At the PBEsol level, Cd<sub>In</sub> in bixbyite In<sub>2</sub>O<sub>3</sub> (In position of site symmetry C2, defect charge -1) shows an on-site force constant of Cd along the softest direction of 7.0 eV/Å², a middle eigenvalue of the on-site force-constant matrix of Cd of 10.4 eV/Å² and an on-site force constant of Cd along the stiffest direction of 12.8 eV/Å².